Calculated properties

crystal & symmetry & case & method & remark & result \\
\hline
GaP & F-43m & phosphorus recoil atom, coordination 4 Ga, 144-atom box, 0 K, recoil angle ≈3° to [110] and 33° to a PKA-to-neighbor bond vector, impact parameter b = 0.2 Å for P 3.9 Å ahead & r²SCAN molecular dynamics & - & maximum displacement of the primary knock-on atom after a recoil of 6.91 eV 1.60 Å; maximum displacement of the primary knock-on atom after a recoil of 8.29 eV 1.87 Å; maximum displacement of the primary knock-on atom after a recoil of 9.95 eV 2.11 Å; maximum displacement of the primary knock-on atom after a recoil of 11.9 eV 2.35 Å; maximum displacement of the primary knock-on atom after a recoil of 14.3 eV 2.76 Å; maximum displacement of the primary knock-on atom after a recoil of 15.7 eV 3.87 Å \\
HfO2 & - & oxygen recoil atom, monoclinic baddeleyite, a < b < c, β = 99°, 3-fold coordinated by Hf, 192-atom cell at 0 K, recoil about 3° off [-100] and 59° from the nearest bond direction, path passing 1.0 Å from the Hf atom 3.4 Å ahead & r²SCAN molecular dynamics & the pseudopotentials are a few % off in the closest collision & maximum displacement of the primary knock-on atom after a recoil of 39.1 eV 3.16 Å; maximum displacement of the primary knock-on atom after a recoil of 42.8 eV 2.89 Å \\
AlAs & F-43m & recoiling As atom, bonded to 4 Al, 144-atom cell at 0 K, kicked along [0.75 0.4 1], 54° from pointing at a bonded neighbour, on a line that passes 1.4 Å from the As atom 3.8 Å ahead & r²SCAN molecular dynamics & - & maximum displacement of the primary knock-on atom after a recoil of 17.2 eV 6.08 Å \\
GaN & P6_3mc & gallium recoil atom, wz structure, 4 N nearest neighbours, 192 atoms at 0 K, kick direction [0.78 0.11 -0.89 -1], angular offset 52° from a neighbour bond, impact parameter 1.1 Å relative to the Ga atom 4.4 Å along the path & r²SCAN molecular dynamics & - & maximum displacement of the primary knock-on atom after a recoil of 29.7 eV 4.44 Å \\
BN & F-43m & boron recoil atom, coordination 4 N, 184-atom box, 0 K, recoil angle ≈3° to [100] and 53° to a PKA-to-neighbor bond vector, impact parameter b = 0.2 Å for B 3.6 Å ahead & r²SCAN molecular dynamics & - & maximum displacement of the primary knock-on atom after a recoil of 32.6 eV 2.73 Å; maximum displacement of the primary knock-on atom after a recoil of 35.7 eV 3.83 Å \\
ZnGaInO4 & - & oxygen recoil atom, layered, Ga/Zn ordered, cell edges b < a < c, bound to 1 Ga and 3 In, 182 atoms in the cell, 0 K, PKA direction some 3° off [010] (43° from the nearest bond direction), aimed 0.2 Å wide of the O atom 3.3 Å ahead & r²SCAN molecular dynamics & may be off, as a trajectory didn't conserve energy well & maximum displacement of the primary knock-on atom after a recoil of 15.7 eV 4.25 Å \\
SiC & P6_3mc & silicon recoil atom, polytype 4H, site: one of the inequivalent positions, coordination: 4 C, cell: 192 atoms at 0 K, recoil direction: [1 -0.61 -0.39 0.7], angle to bonded-neighbor direction: 33°, impact parameter: 0.7 Å to Si lying 3.0 Å ahead & r²SCAN molecular dynamics & - & maximum displacement of the primary knock-on atom after a recoil of 35.7 eV 2.25 Å; maximum displacement of the primary knock-on atom after a recoil of 42.8 eV 2.44 Å; maximum displacement of the primary knock-on atom after a recoil of 51.4 eV 2.63 Å; maximum displacement of the primary knock-on atom after a recoil of 61.6 eV 2.82 Å; maximum displacement of the primary knock-on atom after a recoil of 74 eV 3.00 Å; maximum displacement of the primary knock-on atom after a recoil of 81 eV 3.10 Å \\